Computed values

the reaction Rh(acac)(cod)* → Rh(cyclo[CH2CH2CHCHCH2CHCHCH])(acac)* + H* on Rh(211) precovered with 7.9 O per nm², 1.78 nm² cell, acac: acetylacetonate, cod: 1,5-cyclooctadiene
functional: harmonic transition-state theory on rev-vdW-DF2
remark: this method missed its lab check on clean surfaces' barriers; the barrier may be too high, as the path starts above the reactants' lowest state; the surface itself rearranges; any barrier to entering the layer is left out; may be too fast, as any rise to the separated fragments isn't counted
log10 γ (reaction probability per gas-phase collision with the surface, no blocking by the layer, 300 °C): -1.8